Calculated properties

compound  system  theory  remark  result
clean α-Al2O3(0001) surface  C atom (bonded to H, C and N; C-C 1.37 Å, C-N 1.37 Å) of intact adsorbed pyrrole, coverage 0.73 × 10¹⁴ cm⁻²  PBEsol ΔSCF on r2SCAN+rVV10 geometries  not checked against measurements  core-level C 1s binding-energy shift (relative to C bonded to H, N and C in gaseous pyrrole) -0.07 eV
clean amorphous InGaZnO4 surface  C atom (bonded to H, 2 C and Pt; one of 3 alike) of intact adsorbed Pt(MeCp)Me3, coverage 0.86 × 10¹⁴ cm⁻²  r2SCAN ΔSCF on r2SCAN+rVV10 geometries  not checked against measurements; one small patch, and a learned potential made the glass  core-level C 1s binding-energy shift (relative to C bonded to H, 2 C and Pt in gaseous Pt(MeCp)Me3, 1.42, 1.43 and 2.33 Å from its heavy neighbours) 0.74 eV; initial-state part of the C 1s shift (relative to C bonded to H, 2 C and Pt in gaseous Pt(MeCp)Me3, 1.42, 1.43 and 2.33 Å from its heavy neighbours) 1.77 eV; final-state (screening) part of the C 1s shift (relative to C bonded to H, 2 C and Pt in gaseous Pt(MeCp)Me3, 1.42, 1.43 and 2.33 Å from its heavy neighbours) -1.03 eV
Ru(0001) slab with an ordered (2×2) overlayer of O adatoms in threefold hcp positions (¼ monolayer)  C atom (bonded to 2 H, C and Ru) of intact adsorbed RuCpEt(CO)2, coverage 0.99 × 10¹⁴ cm⁻²  PBEsol ΔSCF on r2SCAN+rVV10 geometries  not checked against measurements; at best metastable, as a reacted form is lower  core-level C 1s binding-energy shift (relative to C bonded to 2 H, C and Ru in gaseous RuCpEt(CO)2, after adding the adsorbate-free surface's work function) -0.67 eV
Ir(111), with a quarter layer of O in fcc hollows (2×2)  C atom (bonded to O and Ir of the surface) of reacted CF (split into CO (with O from the slab, on Ir) and F (on Ir)), coverage 0.98 per nm²  RPBE ΔSCF on r2SCAN+rVV10 geometries  not checked against measurements; other products may be lower  XPS chemical shift of C 1s vs. C bonded to 4 H in CH4(g) (adsorbate-free surface work function added) 0.47 eV
(0001)-oriented β-Si3N4 with surface concentrations of 6.0 × 10¹⁴ NH2/cm² and 6.0 × 10¹⁴ NH/cm²  C atom (in C2F3O2, which has no bond to the surface; bonded to 2 O and C) of reacted CF3COOH (split into C2F3O2 (with no bond to the surface) and H (on N)), coverage 0.67 × 10¹⁴ cm⁻²  PBEsol ΔSCF on r2SCAN+rVV10 geometries  not checked against measurements; other products may be lower; less sure, as electrons probably drifted into a level that the hole pulls down  ΔE_B(C 1s) relative to C coordinated by 2 O and one C in CF3COOH gas -4.01 eV
pristine TiN (100) facet  C atom (bonded to 3 H and N; one of 2 alike) of intact adsorbed SiMe3(NMe2), coverage 0.86 × 10¹⁴ cm⁻²  PBEsol ΔSCF on r2SCAN+rVV10 geometries  not checked against measurements; the hole is probably overscreened in this small cell  C 1s core-level shift vs. C bound to 3 H and N in gas-phase DMATMS after adding the work function of the adsorbate-free surface -1.37 eV
bare Mo(110)  C atom (bonded to H and 2 C, and to Mo of the surface; one of 2 alike) of intact adsorbed Pt(MeCp)Me3, coverage 0.89 per nm²  r2SCAN ΔSCF on r2SCAN+rVV10 geometries  not checked against measurements; partly dissociated, with a bond stretched by over 18%  core-level C 1s binding-energy shift (relative to C bonded to H, 2 C and Pt in gaseous Pt(MeCp)Me3, 1.42, 1.43 and 2.33 Å from its heavy neighbours, after adding the adsorbate-free surface's work function) -1.81 eV; initial-state part of the C 1s shift (relative to C bonded to H, 2 C and Pt in gaseous Pt(MeCp)Me3, 1.42, 1.43 and 2.33 Å from its heavy neighbours, after adding the adsorbate-free surface's work function) 0.46 eV; final-state (screening) part of the C 1s shift (relative to C bonded to H, 2 C and Pt in gaseous Pt(MeCp)Me3, 1.42, 1.43 and 2.33 Å from its heavy neighbours, after adding the adsorbate-free surface's work function) -2.27 eV
α-cristobalite SiO2(101) with 4.9 single silanols per nm²  C atom (in C3H10N, which has no bond to the surface; bonded to 3 H and C) of reacted HNEtMe (turned into C3H10N (with H from the slab, with no bond to the surface)), coverage 0.61 per nm²  HSE06 ΔSCF on r2SCAN+rVV10 geometries  not checked against measurements; other products may be lower  core-level C 1s binding-energy shift (relative to C bonded to 3 H and C in gaseous HNEtMe) 0.43 eV
hydrogen-passivated Si0.5Ge0.5(100)-2×1 surface (one H on each dimer atom)  C atom (in CO; bonded to O, and to Si and Ge of the surface) of reacted CO (inserted into a surface Ge-Si bond), coverage 0.82 × 10¹⁴ cm⁻²  HSE06 ΔSCF on r2SCAN+rVV10 geometries  not checked against measurements; one random arrangement of the alloy; other products may be lower; less sure, as electrons probably drifted into a level that the hole pulls down  C 1s core-electron binding energy shift (ΔCEBE) relative to C bound to O in an isolated CO molecule -6.10 eV
bare Cu(111)  C atom (in CCl2; bonded to 2 Cl) of reacted CCl4 (split into CCl2 (on Cu) and 2 × Cl (on Cu)), coverage 1.14 per nm²  PBEsol ΔSCF on r2SCAN+rVV10 geometries  not checked against measurements; other products may be lower  XPS chemical shift of C 1s vs. C bonded to 4 Cl in CCl4(g) (adsorbate-free surface work function added) -7.28 eV
bare (010) surface of NiSi (space group Pnma, b < a and b < c)  C atom (bonded to 3 H and Pt; C-Pt 2.05 Å; one of 2 alike) of intact adsorbed Pt(MeCp)Me3, coverage 0.89 × 10¹⁴ cm⁻²  r2SCAN ΔSCF on r2SCAN+rVV10 geometries  not checked against measurements; the thin slab distorts; the surface is metastable, as it has a lower form; partly dissociated, with a bond stretched by over 18%; at best metastable, as a reacted form is lower  ΔBE(C 1s) vs. C bonded to 3 H and Pt in MeCpPtMe3(g), after adding the work function Φ of the adsorbate-free surface -0.58 eV; initial-state part of the C 1s shift (relative to C bonded to 3 H and Pt in gaseous Pt(MeCp)Me3, after adding the adsorbate-free surface's work function) 1.45 eV; final-state (screening) part of the C 1s shift (relative to C bonded to 3 H and Pt in gaseous Pt(MeCp)Me3, after adding the adsorbate-free surface's work function) -2.03 eV
clean monoclinic HfO2(-111) slab  C atom (in C9H17HfN2; bonded to H, 2 C and Hf; one of 5 alike) of the adsorbed product of the step HfCp(NMe2)3 → Hf(C5H5)(NMe2)2* + NMe2*, coverage 0.76 × 10¹⁴ cm⁻²  HSE06 ΔSCF on r2SCAN+rVV10 geometries  not checked against measurements; the product may have lower forms  ΔE_B(C 1s) vs. C bonded to H, 2 C and Hf in HfCp(NMe2)3(g) 0.05 eV